A 2D form of ordered MoS0.75Te1.25 (Pm) (1L) was studied in MACE-MPA-0 (machine-learned potential) (remark: doubtful: it includes the strain energy of another functional's geometry), where its E_f equals -0.39 eV atom⁻¹.